| Crystal | Space group | System | Functional | Result |
|---|---|---|---|---|
| Ca2SnO4 | Pbam | - | r²SCAN+rVV10 | density 4.84 g/cm^3; ΔE vs. competing phases -24 meV atom⁻¹; cohesive energy 5.56 eV per atom |
| delafossite AgInO2 | R-3m | - | r²SCAN | lowest formation energy of an A$_{B}$ + B$_{A}$ antisite defect pair 3.83 eV |
| LaNi$_{2}$As$_{2}$ | #62 | (113) face, no spin | r²SCAN | work function φ 3.90 eV |
| Y$_{5}$Pd$_{14}$ | #2 | compare: mixture | BEEF-vdW | formation energy calculated with the BEEF-vdW functional -0.846 eV per atom; Bayesian error estimate for the energy of formation (BEEF-vdW) 0.098 eV per atom; spread of ΔE = E − E(competing-phase mixture) 10 meV atom⁻¹; fraction of ensemble samples in which its formation from the competing phases is energetically favourable 0.00 % |
| ε1-tricopper germanide | #59 | dilute Ca solute | r²SCAN | Cu-site substitutional solution enthalpy of Ca 0.57 eV; E$_{sol}$(Ca_Cu) at the solubility limit 2.68 eV; misfit volume of substitutional calcium on the copper sublattice 18.2 Å^3; Ca_Cu–vacancy binding energy 0.56 eV |
| Os$_{4}$ZnAl$_{6}$Si | #5 | - | r²SCAN | heat of formation -0.53 eV per atom |
| pyrochlore Hg$_{2}$Ta$_{2}$O$_{7}$ | - | gap: HSE06, wavelength: 589, thickness: 500 | r²SCAN with independent particles and HSE06's gap, at 589 nm | refractive index n at 589 nm (below the direct band gap) 2.44; birefringence Δn at 589 nm for a photon energy below the direct gap 0.000 |
| GaAl$_{2}$As$_{2}$P | #36 | Ge$_{\mathrm{As}}$ center | the study of a defect (r²SCAN, along one configuration coordinate) | room-temperature linewidth of the acceptor emission band 0.28 eV; defect Huang-Rhys factor S 6.4 |
| CuBS2 | I-42d | interstitial H | r²SCAN+rVV10, against HSE06's band edges | depth of the donor charge transition level from the CBM 1.61 eV; acceptor energy level E$_{A}$ measured from the top of the valence band 1.13 eV; ionisation energy of the defect's deepest level with respect to the closer band edge 1.13 eV |
| alpha-NaFeO2-type SrHfN2 | R-3m | - | r²SCAN+rVV10 | bulk elastic modulus 172 GPa |
| BaZn(CN$_{2}$)$_{2}$ | #122 | - | r²SCAN | bulk elastic modulus 57 GPa |
| Cu3Si | I4/mmm | - | r²SCAN | net magnetic moment μ 0.00 Bohr magnetons per atom |